DFT results

compound, symmetry, system, theory, result
CaCs₂Cl₂I₂, I4/mmm, -1.5% uniaxial strain parallel to [100], r2SCAN meta-GGA, "E_strain 1.005 meV/atom; σ (uniaxial, tension positive) -0.528 GPa"
Al₂GaN₃, I-4m2, +2.4% uniaxial strain parallel to [100], PET-OMat-S (machine-learned potential), "E_strain 5.790 meV/atom; σ (uniaxial, tension positive) 6.943 GPa"
ZrAg₂Cl₆, R-3, "(0001) biaxial strain, ε = -1%", PET-MAD-S 1.6+D3(BJ) (machine-learned potential), E_strain 0.546 meV/atom; average of the two in-plane principal stresses (tension taken as positive) -0.381 GPa
AgGaCl3Br, P1, -2% uniaxial strain along [100], DFT (PBEsol), "E_strain 0.163 meV/atom; σ (uniaxial, tension positive) -0.088 GPa"
InRh₂Fe, P4/mmm, "uniaxial [100] strain of -4.5%, laterally clamped", MACE-MPA-0 (machine-learned potential), "E_strain 27.84 meV/atom; σ (uniaxial, tension positive) -13.74 GPa"
rock-salt PbSe, Fm-3m, +5.4% shear strain between [001] and [110], SCAN, E_strain 4.892 meV/atom; tangential stress 0.990 GPa
Al₂In₃AsSb₄, R3m, "(0001) biaxial strain, ε = -0.5%", BEEF-vdW, E_strain 0.472 meV/atom; average of the two in-plane principal stresses (tension taken as positive) -0.456 GPa
zincblende gallium(III) antimonide, F-43m, "(110) biaxial strain, ε = -3%", r2SCAN+D4, E_strain 20.13 meV/atom; average of the two in-plane principal stresses (tension taken as positive) -3.875 GPa
L21 GaMnCo₂, -, +1.6% uniaxial strain parallel to [110], MACE-MPA-0 (machine-learned potential), "E_strain 2.299 meV/atom; σ (uniaxial, tension positive) 3.910 GPa"
SnAl₂MgO₆, R3, "(0001) biaxial strain, ε = +0.5%", DFT (PBEsol), E_strain 0.688 meV/atom; average of the two in-plane principal stresses (tension taken as positive) 2.244 GPa
Ga₄InAs₂Sb₃, R3m, "uniaxial [0001] strain of +1.5%, laterally clamped", PET-OMat-S (machine-learned potential), "E_strain 1.919 meV/atom; σ (uniaxial, tension positive) 1.410 GPa"
MgCd4Te5, R3m, +1.5% uniaxial strain along [1-100], DFT (PBEsol), "E_strain 0.926 meV/atom; σ (uniaxial, tension positive) 0.589 GPa"
CaMgO₂, R-3m, "(0001) biaxial strain, ε = -0.8%", DFT (PBEsol), E_strain 1.339 meV/atom; average of the two in-plane principal stresses (tension taken as positive) -2.377 GPa
SrZnCdF6, P312, +1% biaxial strain in the (0001) plane, DFT-LDA, E_strain 0.682 meV/atom; average of the two in-plane principal stresses (tension taken as positive) 0.794 GPa
PbCd2S3, Imm2, +1.5% uniaxial strain along [001], MACE-MPA-0 (machine-learned potential), "E_strain 0.278 meV/atom; σ (uniaxial, tension positive) 0.212 GPa"
GaInS₃, Cmc2₁, "uniaxial [100] strain of -3%, laterally clamped", rVV10, "E_strain 7.165 meV/atom; σ (uniaxial, tension positive) -3.428 GPa"